Formula & Symmetry & Case & Method & Valence band maximum below the vacuum level [eV] \\
\hline
ordered Mg0.2Cd0.8Se(010) surface & Cm, monoclinic & 4.3 Å film & HSE12s & 6.51 \\
KAl2NbO6 & C2/c & (001) surface, 5.7 Å film & GGA-PBEsol & 5.98 \\